{"compound": "one lead atom on an unsupported, defect-free monolayer of InSe", "method": "RPBE on r2SCAN+rVV10 geometries", "remark": "not checked against measurements", "barrier to cross the sheet from its landing position [eV]": 1.94}
{"compound": "one O atom on freestanding graphene with an SW defect", "method": "rev-vdW-DF2 on r2SCAN+rVV10 geometries", "remark": "r2SCAN+rVV10 missed the one such barrier measured; bonds of the sheet break open; only between two bound sites, not for getting free; partly strain, at r2SCAN+rVV10's lattice constant", "Ea for sheet penetration from the landing site [eV]": 2.26}
{"compound": "one Ca atom on free-standing pristine monolayer GaS", "method": "RPBE on r2SCAN+rVV10 geometries", "remark": "not checked against measurements", "barrier to cross the sheet from its landing position [eV]": 2.80}
{"compound": "lone hafnium adatom on suspended monolayer 1H-MoSe2 with one oxygen dopant replacing an Se atom of the upper face", "method": "HSE06+rVV10 on r2SCAN+rVV10 geometries", "remark": "not checked against measurements; from below, a trap on the path costs more to leave; the highest hop lies on one face, not in the crossing; leaving the opening costs more", "crossing barrier from the upper face to the lower face, with the landed adatom as initial state [eV]": 2.16, "through-layer migration barrier for an atom landing on the lower face, relative to its landing site [eV]": 0.03}